Within ωB97M-V with measured sublimation enthalpies, the reaction Rh(CH2CHCH2)(CO)2(g) + 7/2 H2(g) → Rh(s) + 2 CO(g) + 3 CH4(g) (remark: this method missed its lab check) is found to have a reaction enthalpy at 298 K of -3.10 eV. dissociation of adsorbed CHNH into CNH* and H* on Al-terminated Ni2Al3(10-11) was studied in RPBE//rev-vdW-DF2 (remark: not checked against measurements), where its reaction energy (each species adsorbed separately) equals 0.84 eV. the reaction Ni(CH2CHCH2)2* → Ni(CH2CHCH2)* + CH2CHCH2* on Si-terminated NiSi2(111) precovered with 5.2 CH2CHCH2 per nm² (1.15 nm² cell) was studied in harmonic transition-state theory on optB88-vdW//rev-vdW-DF2 (remark: the same calculation in rev-vdW-DF2 missed its lab check on clean surfaces' barriers; the layer has a lower arrangement that the search missed; the layer rearranges into a higher form than its reference, and a lower one may exist; the search may have missed a lower arrangement of the layer; any barrier to entering the layer is left out; may be too fast, as any rise to the separated fragments isn't counted), where its log10 of the reaction probability per collision from the gas (300 °C, if the layer doesn't block it) equals -6.4. an intermediate of the gas-phase oxidative addition Cu(hfac) + SiH2Cl2 → Cu(SiH2Cl)(hfac)Cl (singlet, with both the old and the new bonds; hfac: hexafluoroacetylacetonate) was studied in ωB97X-D3(BJ), where its entropy at 298 K and 1 bar relative to the separated reactants equals -160.4 J/(mol K) and its total Hirshfeld charge on the first reactant's atoms equals -0.12 e.